DFT results

Compound  Space group  Case  Method  Remark  Result
GaSb  F-43m  under hydrostatic tension  HSE06 on r2SCAN geometries  not checked against measurements  ideal hydrostatic tensile strength (estimated at the r2SCAN peak strain) 8.10 GPa
TiAl  P4/mmm  L1_0 phase, triaxial tension with equal principal stresses  PBEsol  not checked against measurements  theoretical isotropic tensile strength σ_th (first peak in true stress) 21.5 GPa; mean linear engineering strain at peak stress 16 %